Calculations on an In atom (bonded to 5 O at 2.09 to 2.16 Å) in InGaZnO4 in a low-density amorphous state at 4.75 g/cm³ (non-defective cell, melt-quench realization 5) with r2SCAN with semicore states (remark: such values missed their lab check, which had only other elements; a learned potential made the glass) yield a quadrupole coupling constant C_Q of ¹¹⁵In of 371 MHz.